Crystal; Space group; Case; Method; Remark; Result
H_O (one H on an O site) in amorphous In-Ga-Zn oxide with In:Ga:Zn = 1:2:1; -; mean over sites; HSE; "a learned potential made the glass; not checked against measurements; the RPA puts such levels lower in energy; some of its traps are shallow in r2SCAN, and may ionise in a larger cell"; "transition level (-/+) below Ec -0.55 eV; (+1/-1) charge transition level below the conduction band minimum, after any downhill hop in each charge state -0.66 eV"
bare AlN (10-10) substrate; -; Al atom (bonded to 3 C, and to N of the surface) of intact adsorbed AlMe3, coverage 1.08 per nm²; r2SCAN ΔSCF on r2SCAN+rVV10 geometries; "not checked against measurements; at best metastable, as a reacted form is lower"; "Al 2p3/2 BE shift from Al bound to 3 C in gas-phase TMA -1.53 eV; initial-state part of the Al 2p3/2 shift (relative to Al bonded to 3 C in gaseous AlMe3) -0.05 eV; final-state (screening) part of the Al 2p3/2 shift (relative to Al bonded to 3 C in gaseous AlMe3) -1.48 eV"
O-covered Mo(110) (0.50 ML, threefold sites, 2×1); -; "F atom (in F4Mo; bonded to Mo, and to Mo of the surface) of reacted MoF6 (split into F4Mo (on Mo and O) and 2 × F (on Mo)), coverage 0.89 per nm²"; RPBE ΔSCF on r2SCAN+rVV10 geometries; "its lab check passed, but had no case like this; other products may be lower"; F 1s binding energy (referenced to the Fermi level, calibrated to one measured line) 684.07 eV
cubic Al3Sc; Pm-3m, no. 221; freestanding 1.3 nm (110) film, 9 atomic layers, both faces Al-terminated, 300 K, current along [1-10]; PBEsol on rescaled r2SCAN geometries; not checked against measurements; "ballistic Landauer conductance per width 7.27 G₀/nm; ballistic conductance per unit cross-sectional area 0.435 ×10¹⁵ S/m²; bulk-normalized ballistic conductance per area 0.754; electrical conductivity normalized to the bulk value for the same constant relaxation time 0.435"
a-InGaZnO4 (cooling rate 270 K/ps); -; O atom (bonded to 1 In, 1 Ga and 1 Zn at 1.82 to 2.24 Å), defect-free, quenched sample 7; LAK on r2SCAN geometries; "such values missed their lab check; a learned potential made the glass"; electric quadrupole coupling constant C_Q of the O-17 nucleus 5.31 MHz
reaction Ni(CH2CHCH2)(Cp)* + H* → Ni(CH2CHCH2)* + CpH* on Al/Ni-terminated NiAl(110); -; -; harmonic transition-state theory on optB88-vdW//rev-vdW-DF2; "the same calculation in rev-vdW-DF2 missed its lab check on barriers; the path may rise further; only an estimate, as no saddle converged"; "log10 k_fwd (s⁻¹ per site, unit coverages) at 200 °C -6.7; log10 k_fwd (s⁻¹ per site, unit coverages) at 300 °C -3.4; log10 k_fwd (s⁻¹ per site, unit coverages) at 400 °C -1.1; log10(k_rev/s⁻¹) at 300 °C, per site at unit coverages -5.9"
native oxide of tungsten, modeled as amorphous WO3 with 4.1 OH per nm²; -; reaction OH* + BuPO3H2 → O2P(OH)Bu* + H2O (BuPO3H2 = butylphosphonic acid), 1.46 nm² cell, gas at 10 Pa; transition-state theory on HSE06-D3(BJ)//r2SCAN+rVV10; "r2SCAN+rVV10 missed its lab check on sticking probabilities; an upper limit; from a constrained structure, not a true saddle; one patch of a glass that a learned potential made; with estimated vibrations"; "Arrhenius activation energy of the surface reaction starting from the adsorbed state at 250 °C 1.01 eV; log k (base 10, k in s⁻¹) for the surface reaction from the adsorbed state at 250 °C 2.2; log10 γ (γ = reaction probability per collision) at 250 °C -2.1"
clean Y2O3(111) surface of the bixbyite phase; -; reaction Y* + HCOOH(g) → Y(HCOO)* + H* (on O) at a top Y atom (originally bonded to 5 O), 1.94 nm² cell; HSE06-D3(BJ)//r2SCAN+rVV10; "not checked against measurements; a state may be metastable"; reaction energy of the ligand uptake step -2.73 eV
PCl3 adsorbed on bare NiSi(010), in the setting Pnma, whose b is the shortest axis; -; coverage 0.89 per nm², intact; rev-vdW-DF2; "may include a relaxation of the slab itself; the thin slab distorts; the surface is metastable, as it has a lower form; at best metastable, as a reacted form is lower in r2SCAN+rVV10"; closest bonding distance of adsorbate Cl to surface Ni 2.26 angstrom
IrI3 adsorbed on Ir(111); -; -; detailed balance with unit sticking on RPBE//rev-vdW-DF2; the same calculation in rev-vdW-DF2 missed its lab check on binding energies; "desorption rate constant at 200 °C, log10(k/s⁻¹) -22.9; desorption rate constant at 300 °C, log10(k/s⁻¹) -15.6; desorption rate constant at 400 °C, log10(k/s⁻¹) -10.6"
O-substituted wurtzite AlN (anion-site fraction 6.25%) with compensating cation vacancies (cation-site fraction 2.08%); -; (0001) film at +2% biaxial strain, Al47N45O3 cell; r2SCAN+rVV10; -; "Q_Bader(Al), mean 2.50 e; Q_Bader(N), mean -2.50 e; Q_Bader(O), mean -1.76 e"
hydroxylated MgO(111), with 13.1 bridging OH per nm²; -; band of the O-H stretch of weakly hydrogen-bonded OH bonded to three Mg and Mo (2 modes per cell) at the reacting site after the step O-H* + MoO2Cl2 → O-MoO2Cl* + HCl, 0.9 nm² cell; GGA-PBEsol; "not checked against measurements; the product may have lower forms; rough, from few k-points"; in-plane IR intensity per cell (x + y) 150 km/mol
wurtzite AlN with B on 25% of the cation sites, with the dopants confined to every second basal plane; -; stress-free, Al36B12N48 cell, single domain; r2SCAN+rVV10; not checked against measurements; "elastic tensor component C11 397 GPa; elastic tensor component C12 136 GPa; elastic tensor component C13 121 GPa; elastic tensor component C33 431 GPa; elastic tensor component C44 131 GPa"
glassy Ga2O3; -; "Ga atom (neighbours O at 1.84, 1.85, 1.86 and 1.95 Å; nearest metal Ga at 2.94 Å; 2.07 Å from the defect) at an O vacancy (charge +1; the missing O was bonded to 4 Ga; nearest metals Ga at 1.7 Å, Ga at 2.1 Å, Ga at 2.2 Å, Ga at 2.3 Å and Ga at 3.3 Å)"; LAK on r2SCAN geometries; "a learned potential made the glass; this form is never the stable one in HSE06"; "s-orbital spin population in the atom's PAW sphere 0.005 electrons; np↑ − np↓ within the atomic PAW sphere 0.008 electrons; on-site d spin population (PAW sphere) 0.008 electrons"
Ni(PF3)4* on the Ni-terminated δ-Ni2Si(100) surface (axes b < a < c); -; -; r2SCAN+rVV10//rev-vdW-DF2; "the same calculation in rev-vdW-DF2 missed its lab check; some starts fell apart, so it may be short-lived"; "surface binding energy of the adsorbate, Eb (negative if bound) -0.83 eV; formation energy ΔEf with respect to solid nickel and gaseous HF, PH3 and H2 -9.06 eV"
3L-MoS2 in the AbA-BcB-AbA configuration; -; sites lettered from the bottom, anions in capitals; HSE06 on r2SCAN+rVV10 geometries; not checked against measurements; computed bandgap 1.58 eV